We ran r2SCAN on r2SCAN+rVV10 geometries on the adsorbed product of the step AlMe3 → AlMe2* + Me* on clean Al(111) (at a coverage of 0.91/nm²) (remark: the product may have lower forms) and found that its work function after adsorption is 4.18 eV.
When an In atom (bonded to 6 O; 3.90 Å from the defect) at an O vacancy (charge +2; the missing O was bonded to 1 In and 4 Zn; nearest metals Zn at 2.0 Å, Zn at 2.1 Å, Zn at 2.3 Å, In at 2.4 Å and Zn at 3.0 Å) in non-crystalline In-Zn oxide of metal composition In:Zn = 1:3 is calculated with r2SCAN (remark: such values missed their lab check, which had only other elements; a learned potential made the glass; includes a lasting rearrangement of the glass), the ¹¹⁵In quadrupolar coupling constant C_Q is -137 MHz and the asymmetry parameter η of the electric field gradient tensor is 0.61.
We ran RPBE on r2SCAN geometries on K impurity in dinickel silicide (Ni2Si) (Pnma, orthorhombic) (element-rich limits at μ_i = μ_i(pure element) or where a vacancy formation energy reaches zero, other compounds neglected) (remark: the same calculation in r2SCAN missed its lab check; this route is in doubt) and found that its Q (V_Ni mechanism, equilibrium, Ni-rich, from the most stable site) is 3.75 eV and its equilibrium activation energy for diffusion by the Ni vacancy mechanism, relative to its most stable site (Si-rich limit) is 1.25 eV.
We ran r2SCAN on NbSi2 (P6222) (C40 structure, in shear on (0001) along [01-10], other stresses relaxed) and found that its volumetric strain at a shear strain of 1.4% is 0.0 %, its volumetric strain at a shear strain of 3.5% is 0.0 %, its volumetric strain at a shear strain of 7% is 0.0 %, its volumetric strain at a shear strain of 10.5% is 0.2 %, its volumetric strain at a shear strain of 14% is 0.4 % and its volumetric strain at a shear strain of 17.5% is 0.7 %.
When In:MgZnO2 (Pmc2₁) at [In] = 6.6×10²⁰ cm⁻³, i.e. 3.12% of the Mg sites (ordered alloy phase, periodic dopants in the neutral charge state, undoped r2SCAN lattice vectors, spin-orbit effects omitted) is calculated with TASK on r2SCAN geometries (remark: not checked against measurements), the shift of the valence band maximum on doping, referenced to the host atomic cores is -0.015 eV, the fraction of spectral weight preserved at the valence band edge is 98 %, the proportion of the VBM wavefunction residing on In is 0.1 %, the doping-induced conduction band edge shift (aligned at the host cores) is -0.267 eV, the CBM spectral weight is 90 % and the In-projected weight of the conduction-band edge is 10 %.
When an O atom (bonded to 2 Ga and 1 Zn; 3.22 Å from the defect) at an O vacancy (charge 0; the missing O was bonded to 3 Ga; nearest metals Ga at 1.4 Å, Ga at 1.6 Å, Ga at 2.0 Å, Zn at 3.4 Å and Ga at 3.5 Å) in non-crystalline Ga-Zn oxide of metal composition Ga:Zn = 2:1 is calculated with r2SCAN (remark: not checked against measurements; a learned potential made the glass; with the core hole its sign may differ), the O 1s BE shift (initial state only) vs. mean O BE of the defect-free film is -0.37 eV and the O 1s binding energy shift without final-state effects, relative to the same atom in the absence of the defect is 0.20 eV.
We ran TASK on r2SCAN geometries on Br-doped SnO2 (P42/mnm, 1.04% of O sites substituted, 5.7×10²⁰ cm⁻³) (ordered uncharged dopants of point symmetry mm2, r2SCAN-optimized lattice of the undoped material, spin-orbit effects ignored) (remark: not checked against measurements; another form is close in energy, and other methods may prefer it) and found that its Fermi energy above the conduction band edge for jellium doping of the pure host to the same electron density is 0.829 eV.
When an O atom (bonded to 2 Ga and 2 Zn; 3.13 Å from the defect) at interstitial H (charge -1; as a hydroxyl; nearest metals Zn at 2.3 Å, Zn at 2.4 Å, Zn at 2.6 Å, Ga at 2.8 Å and Ga at 3.5 Å) in amorphous In-Ga-Zn oxide (In:Ga:Zn = 1:2:1) is calculated with r2SCAN (remark: not checked against measurements; a learned potential made the glass; metals trap two of the electrons, and in HSE06 such forms are almost never as stable as charge +1; includes a lasting rearrangement of the glass; without the cell's charged background, about 0.2 eV higher per unit of positive charge; with the core hole its sign may differ), the O 1s BE shift (initial state only) vs. mean O BE of the defect-free film is 0.60 eV and the O 1s binding energy shift without final-state effects, relative to the same atom in the absence of the defect is -0.24 eV.
When a loss peak (mostly the O-H stretch of hydrogen-bonded OH bonded to two Hf; the lower in wavenumber of 2 such) in the infrared difference spectrum (after less before, reacting groups only, field normal to the surface, 20 cm-1 line width) of the step O-H* + O-MoO2Cl* → (O)2MoO2* + HCl (earlier: MoO2Cl2 binds at O-H and loses Cl as HCl) on hydroxylated monoclinic HfO2(-111), with 2.3 terminal OH and 2.3 bridging OH per nm² (1.3 nm² cell) is calculated with r2SCAN+rVV10 (remark: such values missed their lab check in r2SCAN+rVV10; other bonds also changed, which the equation doesn't show; the product may have lower forms), the ω_harm is 3250 cm-1.
When a Zn atom (bonded to 4 O; 3.80 Å from the defect) at an O vacancy holding one H (charge -1; as H on metal; the missing O was bonded to 4 In; nearest metals In at 1.5 Å, In at 2.1 Å, In at 2.2 Å, In at 2.5 Å and Zn at 3.7 Å) in a-In–Ga–Zn–O with cation ratio In:Ga:Zn = 5:1:6 is calculated with LAK on r2SCAN geometries (remark: such values missed their lab check; a learned potential made the glass; it may ionize in a larger cell; metals trap two of the electrons, and in HSE06 such forms are almost never as stable as charge +1), the C_Q(⁶⁷Zn) is 13.9 MHz.
When the gas-phase oxidative addition Rh(EtCp) + H2O → RhH(EtCp)(OH) is calculated with transition-state theory with Eckart tunneling on PW6B95-D3(BJ)//ωB97X-D3(BJ) (remark: the same calculation in ωB97M-V missed its lab check on rates; needs a change of spin, so may be far slower; another path, which needs no crossing of spins, may set the rate; may be far slower at low pressure), the log10 of the HPL rate coefficient (cm³ molecule⁻¹ s⁻¹) on the singlet PES at 100 °C is -18.3, the log10 of the HPL rate coefficient (cm³ molecule⁻¹ s⁻¹) on the singlet PES at 200 °C is -17.5, the log10 of the HPL rate coefficient (cm³ molecule⁻¹ s⁻¹) on the singlet PES at 300 °C is -16.9 and the log10 of the HPL rate coefficient (cm³ molecule⁻¹ s⁻¹) on the singlet PES at 400 °C is -16.4.
We ran transition-state theory on PBEsol on a single Sb adatom at an A step (with a square microfacet) of Rh(111) (remark: the same calculation in r2SCAN+rVV10 missed its lab check on barriers) and found that its k_hop,down per path (T = 25 °C) is 310 s⁻¹, its k_hop,down per path (T = 100 °C) is 29000 s⁻¹, its k_hop,down per path (T = 250 °C) is 5e+06 s⁻¹ and its k_hop,down per path (T = 400 °C) is 8.8e+07 s⁻¹.
We ran r2SCAN on an In atom (bonded to 5 O at 2.06 to 2.16 Å) in non-crystalline In-Ga oxide of metal composition In:Ga = 1:2 (pristine, quenched model 8) (remark: such values missed their lab check, which had only other elements; a learned potential made the glass) and found that its ¹¹⁵In quadrupolar coupling constant C_Q is 136 MHz and its asymmetry parameter η of the electric field gradient tensor is 0.82.
When germanium(II) telluride (GeTe) (R3m, rhombohedral) (polar rhombohedral structure, in uniaxial strain normal to (11-20), lateral lattice held) is calculated with PBEsol (remark: not checked against measurements; in r2SCAN an instability sets in before the peak), the σ_ideal (uniaxial strain, first true-stress peak) is 10.2 GPa and the engineering tensile strain at peak stress is 24 %.
When the Si_Hf–B_Si pair in hafnium(IV) silicate (HfSiO4) (I41/amd, tetragonal) (charge -1, Cs symmetry, local vibrational mode: the 2nd highest of 3, mainly a stretch of O-B, in a phonon gap) is calculated with r2SCAN (remark: its lab check passed, but had no case like this), the isotopic shift Δν in the harmonic approximation (¹⁰B relative to ¹¹B at the B atom of the defect) is 11.1 cm-1.
We ran r2SCAN+rVV10 on the band of the C-C stretch of CH3 bonded to C (mixed with the rock of CH3 bonded to C; the highest in wavenumber of 4 such; 2 modes per cell) at the reacting site after the step SiH3(NiPr2) → SiH3* + NiPr2* on clean Ru(0001) (cell covering 1.0 square nanometres) (remark: such values missed their lab check in r2SCAN+rVV10; the product may have lower forms) and found that its intensity-weighted centroid of the harmonic frequencies is 1108 cm-1.
When an isolated Hf adatom on the clean, W-terminated WC(0001) surface is calculated with transition-state theory on rev-vdW-DF2 with r2SCAN+rVV10's prefactor (remark: the same calculation in r2SCAN+rVV10 missed its lab check on barriers; only a scale, as the barrier is under 3 kT), the single-path hopping rate in the most favorable direction at 400 °C is 1e+11 s⁻¹.
When the H3PO4-mediated cleavage of the Si–N bond in the Si-rich SiN_x cluster Si(SiH3)2(NH2)–NHSiH3 in aqueous solution (explicit solvation by 3 further H2O, 1 mol dm⁻³ etchant, by an associative mechanism) is calculated with ωB97M-V/C-PCM//B3LYP-D4 (remark: this method missed its lab check; rough, as its top isn't a saddle; ωB97M-V's Si-N barriers are far below those from measured etch rates), the maximum Gibbs energy rise from the reactants or any minimum to a later transition state at 25 °C is 27.7 kJ mol⁻¹ and the log₁₀(k_TST/s⁻¹) per bond (25 °C, [etchant] = 1 M) is 7.9.
When the Zn_Sn–N_O pair in rutile tin(IV) oxide (charge 0, spin 1/2, about C1 symmetry, nucleus: Sn with 5 O at 2.03 to 2.08 Å and 1 N at 2.17 Å, 2.17 Å from the atom with the most spin) is calculated with HSE06 (remark: the isotropic part lacks core polarization), the isotropic ¹¹⁹Sn hyperfine coupling constant A_iso is 260 MHz and the anisotropic ¹¹⁹Sn hyperfine coupling constant b (A∥ = a + 2b) is 7.28 MHz.
We ran HSE06 on H interstitial near the amorphous La2O3/amorphous SiO2 interface (amorphous SiO2 layer, 4.2 Å away from interface 1, bonded to 1 oxygen when the charge is +1 and to 1 silicon when it is -1) (remark: one site in one model; its depth differs with its charge) and found that its net spin moment of the cell at charge -1 is 0.00 μ_B, its minimum bond length at the H atom (H–Si bond), charge state -1 is 1.472 Å and its intrinsic atomic orbital (IAO) partial charge of H in charge state -1 is -0.20 e.
We ran r2SCAN on an O atom (bonded to 2 In and 1 Ga; 2.61 Å from the defect) at an O vacancy holding one H (charge -1; as H on metal; the missing O was bonded to 2 In and 2 Ga; nearest metals In at 1.6 Å, In at 2.1 Å, Ga at 2.2 Å, Ga at 2.3 Å and Zn at 3.4 Å) in a-In–Ga–Zn–O with cation ratio In:Ga:Zn = 2:3:1 (remark: not checked against measurements; a learned potential made the glass; metals trap two of the electrons, and in HSE06 such forms are almost never as stable as charge +1; without the cell's charged background, about 0.2 eV higher per unit of positive charge; with the core hole its sign may differ) and found that its O 1s BE shift (initial state only) vs. mean O BE of the defect-free film is -0.20 eV and its O 1s binding energy shift without final-state effects, relative to the same atom in the absence of the defect is -0.01 eV.
When an ordered monolayer of the sulfonic acid C6H6O3S (R-SO3H → RSO3* + H*, R = phenyl, H* on a surface anion) on uncoated RuO2(110) substrate is calculated with rev-vdW-DF2 (remark: this kind of calculation missed its lab check; r2SCAN+rVV10's magnetism here may be an artefact; at one density or more, not every molecule is bonded to the surface; at one density or more, without spin, though the layer may be magnetic), the packing density with the lowest energy per molecule among 2.55, 3.4 and 5.1 is 2.55 molecules/nm².
When Rh diffusing by the vacancy mechanism in pentatitanium trisilicide (Ti5Si3) (P63/mcm, hexagonal) (substitutional on the Ti site, paired with a Ti vacancy, chemical potentials limited by the elemental phases or spontaneous vacancy formation, competing compounds neglected) is calculated with RPBE on r2SCAN geometries (remark: the same calculation in r2SCAN missed its lab check; diffusion in real samples may be far faster), the activation energy of diffusion with equilibrium vacancies, Ti-rich is 4.99 eV and the activation energy of diffusion with equilibrium vacancies, Si-rich is 3.79 eV.
When one impact of a neutral 25 eV Ar atom on α-cristobalite SiO2(101) bearing 4.9 Si–H bonds per nm² (along the normal, straight-in line passing 0.66 Å from H (z = +0.8 Å) and 1.16 Å from Si (z = −0.5 Å), z from the top, slab at 0 K) is calculated with r2SCAN (remark: not checked against measurements; an atom too slow to escape was removed all the same; one trajectory, not a mean), the E_final − E_initial (relaxed slab + outgoing species at rest vs. untouched slab + free projectile) is 4.39 eV.
We ran PBEsol on HSE06 geometries on Mg on Ga's site next to Mg on Ga's site in zinc-blende GaP (F-43m) (charge -1, spin 1/2, about C2v symmetry, nucleus: P with 4 Ga at 2.35 to 2.37 Å, 3.76 Å from the atom with the most spin, mean of 4 alike) (remark: probably depends on the cell's size; the isotropic part lacks core polarization; in a test radical the isotropic part was over 25% off the all-electron value) and found that its ³¹P isotropic hyperfine interaction a_iso is 5.46 MHz and its ³¹P anisotropic hyperfine coupling constant b (A∥ = a + 2b) is 8.75 MHz.
When polar orthorhombic Hf0.5Zr0.5O2 (space group 29) with cation-site Y at 12.5% and compensating O vacancies on 3.12% of the O sublattice ((111) film, -2% biaxial strain, Hf14Zr14Y4O62 SQS cell, homogeneous polarization switching via the tetragonal phase) is calculated with HSE06 on r2SCAN+rVV10 geometries (remark: not checked against measurements; the tetragonal structure is distorted; the reversed state isn't stable), the barrier to reach the tetragonal phase is 27.1 meV per formula unit.
When a Cr_Mg center in ordered Mg0.125Zn0.875Se (F-43m, cubic) (atomically ordered alloy) is calculated with r2SCAN, the μ_Cr in the PAW sphere at defect charge state q = 0 is 3.36 μ_B and the μ_Cr in the PAW sphere at defect charge state q = -1 is 3.73 μ_B.
When the aqueous cleavage of the Si-O bond of Si-OH at a bridgehead of the cage Si(OSiH2O)3SiH (a cluster model of SiO2) by OH⁻ (explicit solvation by 3 further H2O, 1 mol dm⁻³ etchant, by an associative mechanism) is calculated with PBE0-D3(BJ)/SMD//B3LYP-D4 (remark: this method missed its lab check; the change with temperature is unreliable), the log₁₀(k_TST/s⁻¹) per bond (80 °C, [etchant] = 1 M) is 2.1.
We ran harmonic transition-state theory on rev-vdW-DF2 on the reaction Hf(MeCp)* + H* → Hf* + MeCpH* on Si-terminated HfSi(210) (axes b < c < a) (MeCpH: 1-methylcyclopentadiene) (remark: this method missed its lab check on barriers; only an estimate, as no saddle converged) and found that its log10 k_fwd (s⁻¹ per site, unit coverages) at 200 °C is -17.3, its log10 k_fwd (s⁻¹ per site, unit coverages) at 300 °C is -11.9, its log10 k_fwd (s⁻¹ per site, unit coverages) at 400 °C is -8.1 and its 300 °C reverse rate constant per site at unit coverages, log10(k/s⁻¹) is 8.2.
We ran PBEsol on scandium trialuminide (Al3Sc) (Pm-3m, cubic) (L1_2 structure, at 2 GPa hydrostatic tension, shear on (111) along [11-2], other stresses relaxed, stress and strain measured from the hydrostatically stretched state) (remark: not checked against measurements) and found that its ideal shear strength (ISS) taken as the first peak in true stress is 6.20 GPa and its engineering shear strain at peak shear stress is 21 %.
When a regular O atom near the interface of amorphous SiO2 on rutile SnO2(101) (0.3 Å into the rutile SnO2 from interface 1, total charge +1, reaction: O-H → H on another O, sought towards the channel's middle) is calculated with HISS + transition-state theory with a kT/h prefactor (remark: one path at one site in one model; not checked against measurements), the log10(k_rev/s⁻¹) with zero-point energy correction at 125 °C is -1.4 and the log10(k_rev/s⁻¹) with zero-point energy correction at 400 °C is 4.7.
When Fe_3 on bare Si(100)-p(2×2) featuring buckled surface dimers, no passivation (most stable three-dimensional or standing geometry) is calculated with r2SCAN+rVV10 (remark: may include a change of the surface itself; an atom lies within the surface), the minimum Fe-Fe interatomic distance in the cluster is 2.26 Å, the nearest-neighbor distance to a surface Si atom is 2.33 Å, the Σq_Bader over the cluster atoms is 0.32 e, the cluster net spin magnetic moment from Hirshfeld analysis is 6.9 μ_B and the E_adh, frozen free-cluster reference (positive = bound) is 8.13 eV.